SrSc2Se4 (Pnma) | DFT-HSE06 | calculated electronic band gap 1.80 eV
orthorhombic NiScY (Pnma) | DFT-r2SCAN | calculated electronic band gap 0.00 eV
Cu2Al2SeS3 (Pm) | HSE06+D3 | calculated electronic band gap 2.91 eV
orthorhombic AcSBr (Pbca) | r²SCAN+rVV10 | calculated electronic band gap 3.56 eV
monoclinic Sc6LiK5Cl12F12 (P2_1) | DFT-r2SCAN | calculated electronic band gap 4.79 eV
cubic ZnY2S4 (Fd-3m) | DFT-HSE06 | calculated electronic band gap 1.64 eV
rhombohedral Pt3Ba6Ra2P3 (R3) | DFT-r2SCAN | calculated electronic band gap 0.00 eV
hexagonal IrRh3Sc2 (P6_3/mmc) | DFT-r2SCAN | calculated electronic band gap 0.00 eV